Task: estimate the rev-vdW-DF2 result for CH₃(ads) on TiN(100) with N/Ti termination.
Answer: ΔZPE of adsorption 0.11 eV, adsorbate net charge from Bader charge analysis -0.53 e, adsorption-induced work function change at a coverage of one adsorbate per 1.07 nm² 0.49 eV and maximum harmonic vibrational wavenumber of the adsorbate 2974 cm⁻¹

Task: estimate the rev-vdW-DF2 result for IrAl(110) slab with Al/Ir termination carrying adsorbed Al(N(CH₃)₂)F₂.
Answer: ΔZPE of adsorption 0.03 eV, adsorbate net charge from Bader charge analysis -0.27 e, adsorption-induced work function change at a coverage of one adsorbate per 1.02 nm² -0.02 eV and maximum harmonic vibrational wavenumber of the adsorbate 2999 cm⁻¹

Task: estimate the rev-vdW-DF2 result for IrF₅ adsorbed on the Ir (211) facet.
Answer: ΔZPE of adsorption 0.01 eV, adsorbate net charge from Bader charge analysis -1.23 e, adsorption-induced work function change at a coverage of one adsorbate per 1.09 nm² 1.06 eV and maximum harmonic vibrational wavenumber of the adsorbate 568 cm⁻¹

Q: What does rev-vdW-DF2 give for CH3N(CH3)CHCHN(CH3)CH3 adsorbed on Co(0001)?
A: The ΔZPE of adsorption is -0.01 eV, the adsorbate net charge from Bader charge analysis is -0.31 e, the adsorption-induced work function change at a coverage of one adsorbate per 0.85 nm² is -1.96 eV and the maximum harmonic vibrational wavenumber of the adsorbate is 3025 cm⁻¹.